First-principles data

Q: What does PBEsol give for In6AsSb5 (P3m1, no. 156)?
A: The elastic modulus C33 is 81.01 GPa, the elastic modulus C44 is 18.46 GPa, the Poisson's ratio (Hill) is 0.296 and the Vickers hardness HV from an empirical formula is 3.140 GPa.

Q: What does TPSS give for ordered RbCd0.5Hg0.5F3 (Fm-3m, no. 225)?
A: The effective mass of electrons is 0.43 m0.

Q: What does PBE give for a (110)-oriented surface of L10 FePd (P4/mmm, no. 123) (7.7 Å film)?
A: The surface formation energy is 1.78 J m-2.

Task: estimate the PBEsol result for ordered Mg0.8Zn0.2O (Immm, no. 71).
Answer: polycrystalline shear wave velocity 5.123 km s⁻¹ and Debye temperature derived from elastic moduli 799.5 K

Task: estimate the PBEsol result for a (010)-oriented surface of sodium cadmium chloride (Na2CdCl4) (Pbam, no. 55) (5.9 Å film).
Answer: E_vac − E_CBM 3.00 eV

Task: estimate the WC result for a (100)-oriented surface of TiAl3-type NbGa3 (7.7 Å film).
Answer: average DOS within approximately ±0.2 eV of the Fermi level 0.565 states/eV per atom

Task: estimate the LDA result for the neutral S vacancy (site 1 of 2) in Zn3S2Se (Cm, no. 8) (under +1.2% of biaxial strain in the (11-20) plane ({110} on the underlying cubic axes), 24-atom cell, from the pure elements) (remark: doubtful: it includes the strain energy of another functional's geometry).
Answer: E_form 4.46 eV

Task: estimate the LDA result for ordered Si0.5Ge0.5 (Imm2, no. 44).
Answer: calculated largest spacing between adjacent energy levels near the Fermi level 0.467 eV and calculated electronic gap between occupied and empty levels 0.467 eV
In experiments on Si0.5Ge0.5 (alloy, amorphous), the optical gap is 1.43 eV (film, hydrogenated a-Si,Ge:H, about 50 at.% Ge, magnetron sputtered, Tauc plot).